Simulation summary

| Compound | Space group | Method | Lattice parameter a [angstrom] | Unit-cell edge length b [angstrom] | Lattice parameter c [angstrom] | Mass density [g/cm³] | Mean distance to the closest neighbouring atom [angstrom] |
|---|---|---|---|---|---|---|---|
| FePtNi14 | Amm2 | r2SCAN | 8.152 | 5.003 | 8.652 | 10.10 | 2.466 |